Simulation summary

Q: What does r2SCAN give for orthorhombic Mg$_5$PbPd$_5$Rh [Pmmm, #47]?
A: The density ρ is 8.21 g/cm3, the formation energy with respect to competing phases is 40 meV per atom, the E$_{coh}$ per atom is 3.70 eV per atom and the density of states at the Fermi level is 0.37 per eV per atom.

As measured, AlSb (F-43m) has a smallest direct gap of 2.3 eV (zincblende, 0 K, at zone centre) and a density of 4218 kg/m³ (298 K).
Task: estimate the r2SCANh result for cubic AlSb [F$\bar{4}$3m, #216].
Answer: computed minimum direct band gap 2.52 eV, density ρ 4.22 g/cm3 and formation energy with respect to competing phases -307 meV per atom